| Crystal | Space group | Method | Mass density [g/cm3] | Energy relative to the most stable decomposition products [meV atom⁻¹] |
|---|---|---|---|---|
| MnScF6 | C2/c | r²SCAN+U | 3.25 | 20 |